DFT results

| formula | space group | case | method | E_f [eV] |
|---|---|---|---|---|
| MgPd₉Cu₂ | P4/mmm, #123 | neutral missing palladium atom (site 4 of 4), 48-atom supercell, elemental reference states | r2SCAN | 1.33 |
| InAl5P2As4 | P1 | neutral As vacancy (site 3 of 4), 24-atom cell, from the pure elements | r2SCAN+D3(BJ)-ATM | 3.98 |
| CdZnSeTe | I2₁2₁2₁, #24 | neutral tellurium interstitial, 32-atom supercell, elemental reference states | MACE-MPA-0 (machine-learned potential) | 1.81 |
| MgZr₉In₂ | P4/mmm, #123 | neutral nitrogen interstitial, 24-atom supercell, elemental reference states | r2SCAN | -3.52 |